DFT results

Ba4InGa (space group P4/mmm) by r²SCAN+rVV10 => plasma frequency 2.65 eV, rms Fermi velocity 4.50 ×10⁵ m/s, resistivity times mean free path 33.7 ×10⁻¹⁶ Ω m², lowest plasma frequency 1.60 eV, highest plasma frequency 3.04 eV, resistivity times mean free path along best axis 25.2 ×10⁻¹⁶ Ω m²
WNi5Pt6 (space group Immm) by r2SCAN => plasma frequency 3.45 eV, rms Fermi velocity 2.98 ×10⁵ m/s, resistivity times mean free path 14.4 ×10⁻¹⁶ Ω m², lowest plasma frequency 2.76 eV, highest plasma frequency 3.90 eV, resistivity times mean free path along best axis 11.4 ×10⁻¹⁶ Ω m²
Sr2Pd3Sb2 (space group P21/c) by r²SCAN+rVV10 => plasma frequency 1.28 eV, rms Fermi velocity 3.45 ×10⁵ m/s, resistivity times mean free path 113 ×10⁻¹⁶ Ω m², lowest plasma frequency 0.97 eV, highest plasma frequency 1.48 eV, resistivity times mean free path along best axis 97.9 ×10⁻¹⁶ Ω m²
La3Mg2Co2 (space group C2/m) by r2SCAN => plasma frequency 2.01 eV, rms Fermi velocity 2.28 ×10⁵ m/s, resistivity times mean free path 30.5 ×10⁻¹⁶ Ω m², lowest plasma frequency 1.57 eV, highest plasma frequency 2.42 eV, resistivity times mean free path along best axis 23.5 ×10⁻¹⁶ Ω m²